## Al<sub>4</sub>Co<sub>3</sub>Ru intermetallic in Im-3m, no. 229
PBE results
density: 6.586 g/cm³
mean distance to the nearest neighbour: 2.509 Å
lattice constant a: 5.794 Å
mean distance from Ru to its 8 nearest neighbours: 2.509 Å
mean distance from Co to its 8 nearest neighbours: 2.509 Å

## SrS, (110) film, about 8 Å thick, with Ca for the outermost Sr
PBE results
calculated band gap: 2.34 eV

## Ga3AlAs4 in P3m1, (11-20) surface, 6.0 Å film
GLLB-SC results
calculated band gap: 1.85 eV
measured: Ga0.75Al0.25As (alloy, F-43m): band gap = 1.81 eV (film, 300 K, direct, reflectivity)

## HfGeO4 in Cmmm, (100) surface, 6.5 Å film
HSE06@PBE results
calculated smallest direct gap: 3.428 eV